DFT results

r2SCAN meta-GGA gives La3AlTiTe7 (space group P6_3) a calculated density of 5.95 g/cm^3, an energy relative to competing phases of -6 meV per atom and a cohesion energy of 4.45 eV per atom.

r2SCAN meta-GGA predicts that Ag2SiTe3 (space group Cc) has a calculated density of 5.71 g/cm^3, an energy relative to competing phases of 10 meV per atom and a cohesion energy of 2.97 eV per atom.

r2SCAN+U gives iron(II) molybdate (FeMoO4) (space group P-1) a calculated density of 5.33 g/cm^3 and an energy relative to competing phases of 6 meV per atom. Experiment gives FeMoO4 (β (MnMoO4 type, monoclinic), C2/m) a density of 4.368 g/cm³ (X-ray density).

r2SCAN meta-GGA gives PbHfV2O8 (space group P-1) a calculated density of 6.92 g/cm^3, an energy relative to competing phases of 45 meV per atom and a cohesion energy of 6.09 eV per atom.

r2SCAN meta-GGA predicts that Mn3CoB4 (space group Amm2) has a calculated density of 6.70 g/cm^3, an energy relative to competing phases of 33 meV per atom, a cohesion energy of 5.29 eV per atom and a N(E_F) of 0.43 per eV per atom.

r2SCAN meta-GGA gives LiTa3O8 (space group C2/c) a calculated density of 8.18 g/cm^3, an energy relative to competing phases of -10 meV per atom and a cohesion energy of 7.05 eV per atom.

r2SCAN meta-GGA predicts that YSiS3 (space group R-3) has a calculated density of 2.86 g/cm^3, an energy relative to competing phases of 65 meV per atom and a cohesion energy of 5.02 eV per atom.

r2SCAN meta-GGA gives NiSc4N4 (space group I4/mmm) a calculated density of 4.70 g/cm^3, an energy relative to competing phases of 72 meV per atom, a cohesion energy of 6.30 eV per atom and a N(E_F) of 0.08 per eV per atom.

r2SCAN meta-GGA predicts that delafossite CuRhO2 (space group R-3m) has a calculated density of 7.04 g/cm^3, an energy relative to competing phases of -36 meV per atom and a cohesion energy of 4.54 eV per atom.

r2SCAN+rVV10 gives Pd2Bi (space group P6_3/mmc) a calculated density of 12.70 g/cm^3, a cohesion energy of 4.03 eV per atom and a N(E_F) of 0.449 per eV per atom.

SCAN gives Na3(CN2)(N3) (space group Pm-3m) a calculated density of 2.08 g/cm^3.

r2SCAN meta-GGA gives ScGeTe (space group P-3m1) a calculated density of 5.12 g/cm^3, a cohesion energy of 4.20 eV per atom and a N(E_F) of 0.186 per eV per atom.

r2SCAN+U gives Mo2O3(PO4)2 (space group Pc) a calculated density of 3.39 g/cm^3 and an energy relative to competing phases of 22 meV per atom.

r2SCAN meta-GGA predicts that ZnPt3O7 (space group P6_3) has a calculated density of 9.70 g/cm^3 and a cohesion energy of 4.24 eV per atom.

r2SCAN+rVV10 predicts that HfOSe (space group P2_13) has a calculated density of 9.38 g/cm^3, an energy relative to competing phases of 46 meV per atom and a cohesion energy of 6.74 eV per atom.

r2SCAN+rVV10 gives Si8BC8P (space group P3m1) a calculated density of 3.20 g/cm^3, an energy relative to competing phases of 36 meV per atom and a cohesion energy of 6.42 eV per atom.

r2SCAN meta-GGA predicts that TiTaRe2 (space group R-3m) has a calculated density of 16.01 g/cm^3, an energy relative to competing phases of 11 meV per atom, a cohesion energy of 7.34 eV per atom and a N(E_F) of 0.47 per eV per atom.

r2SCAN meta-GGA gives La2TiNbO3N3 (space group Pm) a calculated density of 6.54 g/cm^3, an energy relative to competing phases of 8 meV per atom and a cohesion energy of 6.74 eV per atom.

r2SCAN meta-GGA gives SnTa2O6 (space group P4) a calculated density of 7.55 g/cm^3, an energy relative to competing phases of 44 meV per atom and a cohesion energy of 6.72 eV per atom.

rev-vdW-DF2 gives strontium peroxide (SrO2) (space group Cmce) a calculated density of 4.54 g/cm^3 and an energy relative to competing phases of 22 meV per atom. Measurements on SrO2 (tetragonal, I4/mmm) find a density of 4.71 g/cm³ (X-ray density).

r2SCAN+U predicts that Cu2Ta2Nb2O11 (space group C2/c) has a calculated density of 6.75 g/cm^3 and an energy relative to competing phases of 27 meV per atom.

r2SCAN meta-GGA predicts that La2(SO4)(SeO3)2 (space group C2/c) has a calculated density of 4.85 g/cm^3, an energy relative to competing phases of -17 meV per atom and a cohesion energy of 5.12 eV per atom.

r2SCAN+U predicts that Pr2CoTiO6 (space group P21/c) has a calculated density of 6.58 g/cm^3 and an energy relative to competing phases of -33 meV per atom.

r2SCAN meta-GGA predicts that Tb2PS (space group R-3m) has a calculated density of 7.11 g/cm^3, an energy relative to competing phases of -6 meV per atom and a N(E_F) of 0.30 per eV per atom.

r2SCAN meta-GGA gives Lu2NiP2 (space group P-4m2) a calculated density of 8.62 g/cm^3, a cohesion energy of 5.38 eV per atom and a N(E_F) of 0.161 per eV per atom.

r2SCAN meta-GGA predicts that Ba6Hf5TaO17N (space group Pmmm) has a calculated density of 8.37 g/cm^3, an energy relative to competing phases of 9 meV per atom and a cohesion energy of 6.98 eV per atom.

r2SCAN+U+rVV10 predicts that WSCl2 (space group Cmcm) has a calculated density of 4.91 g/cm^3.

r2SCAN+rVV10 predicts that Bi2HfO4S (space group P2_1/c) has a calculated density of 9.47 g/cm^3, an energy relative to competing phases of 29 meV per atom and a cohesion energy of 5.40 eV per atom.

r2SCAN+U gives Cr2TcO6 (space group P4_2/mnm) a calculated density of 5.43 g/cm^3, an energy relative to competing phases of -14 meV per atom and a N(E_F) of 0.16 per eV per atom.

r2SCAN meta-GGA gives Te2SO7 (space group Pmn21) a calculated density of 4.48 g/cm^3, an energy relative to competing phases of -50 meV per atom and a cohesion energy of 3.95 eV per atom. Measurements on Te2SO7 (Pmn21) find a density of 4.61 g/cm³ (calculated from X-ray cell).

r2SCAN+rVV10 predicts that AuCu3-type lanthanum tristannide has a calculated density of 7.55 g/cm^3, an energy relative to competing phases of -9 meV per atom, a cohesion energy of 4.27 eV per atom and a N(E_F) of 0.70 per eV per atom.

r2SCAN meta-GGA predicts that Hf2B2N (space group P-6m2) has a calculated density of 12.12 g/cm^3, a cohesion energy of 7.23 eV per atom and a N(E_F) of 0.232 per eV per atom.